Simulation summary

Within PBEsol, YAg₂Zn₂ [I4/mmm] is found to have a K0 of 91 GPa.

Within LDA, CsPbBiCl₆ [P312] (remark: doubtful: it relaxed to a cell whose proportions differ from the given one's by over 8%) is found to have a K0 of 12 GPa.

Within rVV10, Sn2Se3 [P-3m1] is found to have a K0 of 40 GPa.

Within PBEsol, Sc₃Zn₂Ga [P4/mmm] is found to have a K0 of 85 GPa.